Calculated properties

Crystal; Space group; Case; Functional; Remark; Result
H-covered Ru(0001) (θ = 1 ML, fcc sites); -; "Cl atom (bonded to Al; one of 3 alike) of intact adsorbed AlCl3, coverage 0.99 per nm²"; r2SCAN+rVV10; -; "interatomic distance between bonded Cl and Al atoms 2.13 Å; vertical offset Δz from the highest non-H atom of the pre-adsorption surface 3.5 Å"
non-crystalline TiO₂ with 4.1 surface OH groups per square nanometer; -; "reaction O-[C3H9Si]* + Ru(EtCp)2 → O-Ru(EtCp)* + [C3H9Si]EtCp (Ru(EtCp)2 = bis(ethylcyclopentadienyl)ruthenium) at a full inhibitor layer of (dimethylamino)trimethylsilane (bound by SiMe3(NMe2) + H* → SiC3H9* + C2H7N; 3.4 per nm²), less one molecule per cell,, 1.46 nm² cell, gas at 10 Pa"; transition-state theory on r2SCAN+rVV10; "not checked against measurements; one patch of a glass that a learned potential made; with estimated vibrations"; "log10 of the first-order pre-exponential factor for reaction of the adsorbed species in s⁻¹ at 250 °C 12.7; log k (base 10, k in s⁻¹) for the surface reaction from the adsorbed state at 250 °C -26.3"
anatase TiO₂ co-doped with 2 Sc on Ti and 2 F on O sites per 8 formula units; -; lowest arrangement found, stress-free; PBEsol; "the same calculation in r2SCAN+rVV10 missed its lab check; these methods wrongly put other TiO2 phases below rutile"; relative energy (rutile = 0) -15.0 meV per formula unit
nickel monosilicide; Pnma, No. 62; point defect Niᵢ; PBEsol + transition-state theory with r2SCAN vibrations; the same calculation in r2SCAN missed its lab check on diffusion in compounds; log10 of the defect diffusion coefficient along the b axis in cm²/s at 300 °C -18.2